When Sn2CGe (R3m) ((10-10) in-plane biaxial strain of -1%) is calculated with DFT-PBE, the volume is 22.6 Å³ per atom.
We ran DFT (r2SCAN) on Tl2SnCl6 (Fm-3m) and found that its theoretical smallest direct gap is 2.957 eV.